Simulation summary

1. Bi2O3 (space group P-421c): r²SCAN elastic stiffness c33 77.94 GPa, elastic stiffness c44 31.45 GPa, Poisson's ratio from the Hill-averaged bulk and shear moduli 0.168, longitudinal sound velocity vl (polycrystalline) 2.904 km s⁻¹, transverse acoustic velocity vT in polycrystalline form 1.835 km s⁻¹, θD from elastic constants 232.2 K [measured: Bi2O3 (α, P21/c): Debye temperature 316 K]
2. yttrium scandium gallium nitride (YSc4GaN6) (space group P2/m), +4.5% uniaxial deformation along [100]: r²SCAN volume per atom 12.1 Å³/atom